DFT results

Calculations on LuAlSi<sub>2</sub> (P-3m1) with MACE-MPA-0 (machine-learned potential) yield a lowest ω<sub>opt</sub>(Γ) (< 0 if imaginary) of 82.06 cm^-1. Calculations on C<sub>8</sub>H<sub>8</sub>N<sub>2</sub>O<sub>2</sub> (C2/c) with HSE06+D3(BJ) yield a lowest ω<sub>opt</sub>(Γ) (< 0 if imaginary) of 58.89 cm^-1. With PET-MAD-S 1.6 (machine-learned potential), we obtain for LaRu<sub>2</sub>Ge (Cmcm) a lowest ω<sub>opt</sub>(Γ) (< 0 if imaginary) of 61.57 cm^-1. With MACE-MPA-0 (machine-learned potential), we obtain for ordered YZrSe<sub>1.5</sub>S<sub>1.5</sub> (Pm) a lowest ω<sub>opt</sub>(Γ) (< 0 if imaginary) of 66.54 cm^-1. Calculations on Na2InGaTe4 (I-42m) with PET-OMAD-S (machine-learned potential) yield a lowest ω<sub>opt</sub>(Γ) (< 0 if imaginary) of 29.89 cm^-1. Calculations on La<sub>5</sub>CSe<sub>4</sub> (I4) with SevenNet-0 (machine-learned potential) yield a lowest ω<sub>opt</sub>(Γ) (< 0 if imaginary) of 57.05 cm^-1. With MACE-MPA-0 (machine-learned potential), we obtain for KHgSe (C2/m) a lowest ω<sub>opt</sub>(Γ) (< 0 if imaginary) of 35.01 cm^-1. Calculations on Sn<sub>2</sub>GeZnSe<sub>4</sub> (Pm) with rVV10 yield a lowest ω<sub>opt</sub>(Γ) (< 0 if imaginary) of 29.60 cm^-1. Calculations on Ag4TiGeSe2Te4 (Cm) with PET-MAD-S 1.6 (machine-learned potential) yield a lowest ω<sub>opt</sub>(Γ) (< 0 if imaginary) of 21.59 cm^-1. Calculations on BaSn<sub>2</sub>O<sub>3</sub> (C2/c) with MACE-MPA-0 (machine-learned potential) yield a lowest ω<sub>opt</sub>(Γ) (< 0 if imaginary) of 22.67 cm^-1. With r2SCAN, we obtain for AgC<sub>5</sub>N<sub>6</sub>H<sub>3</sub> (P2<sub>1</sub>/c) (uniaxially strained by +2.4% along [001], zero transverse strain) a lowest ω<sub>opt</sub>(Γ) (< 0 if imaginary) of 17.63 cm^-1, an average ε<sub>∞</sub> of 3.423 and a static refractive index n(0) averaged over directions of 1.850. With PBEsol, we obtain for VNi<sub>5</sub>As (P4/mmm) a lowest ω<sub>opt</sub>(Γ) (< 0 if imaginary) of 151.0 cm^-1. With rVV10, we obtain for Pb<sub>2</sub>GeI<sub>6</sub> (R-3m) a lowest ω<sub>opt</sub>(Γ) (< 0 if imaginary) of 14.72 cm^-1. Calculations on Zr<sub>2</sub>V<sub>2</sub>C<sub>3</sub> (C2/m) with PET-OMAD-S (machine-learned potential) yield a lowest ω<sub>opt</sub>(Γ) (< 0 if imaginary) of 187.1 cm^-1. Calculations on HgTa<sub>2</sub>O<sub>6</sub> (P4<sub>2</sub>/mnm) with PBEsol yield a lowest ω<sub>opt</sub>(Γ) (< 0 if imaginary) of 45.77 cm^-1, an average ε<sub>∞</sub> of 6.431, a static refractive index n(0) averaged over directions of 2.536 and a birefringence (n<sub>e</sub> − n<sub>o</sub>) of -0.144. Calculations on CsAlS<sub>2</sub> (R-3m) with PBEsol yield a lowest ω<sub>opt</sub>(Γ) (< 0 if imaginary) of 70.32 cm^-1. With PBEsol, we obtain for CaIn<sub>2</sub>O<sub>4</sub> (Fd-3m) a lowest ω<sub>opt</sub>(Γ) (< 0 if imaginary) of 90.36 cm^-1. With PET-OMAD-S (machine-learned potential), we obtain for Y2Cu4Bi5 (I4/mmm) a lowest ω<sub>opt</sub>(Γ) (< 0 if imaginary) of -52.34 cm^-1. Calculations on CuNiAl (P3m1) with PET-OMat-S (machine-learned potential) yield a lowest ω<sub>opt</sub>(Γ) (< 0 if imaginary) of 71.62 cm^-1. Calculations on LaCdIn<sub>5</sub> (P4/mmm) with HSE06 yield a lowest ω<sub>opt</sub>(Γ) (< 0 if imaginary) of 35.91 cm^-1. Calculations on LaTaN<sub>2</sub>O (P2<sub>1</sub>/c) with MACE-MPA-0 (machine-learned potential) yield a lowest ω<sub>opt</sub>(Γ) (< 0 if imaginary) of 32.20 cm^-1. Calculations on Mo<sub>6</sub>SnGa (P4/mmm) with PET-MAD-S 1.6 (machine-learned potential) yield a lowest ω<sub>opt</sub>(Γ) (< 0 if imaginary) of 66.36 cm^-1. Calculations on In2GaAlSb4 (Amm2) (+1% biaxial strain in the (001) plane) with r2SCAN yield a lowest ω<sub>opt</sub>(Γ) (< 0 if imaginary) of 36.54 cm^-1. Calculations on Pd<sub>3</sub>Al (I4/mmm) with PBEsol yield a lowest ω<sub>opt</sub>(Γ) (< 0 if imaginary) of 134.1 cm^-1, a R at 589 nm of 61.20 %, a refractive index at 589 nm of 2.908, a k (589 nm) of 3.835 and a k (193 nm) of 1.470.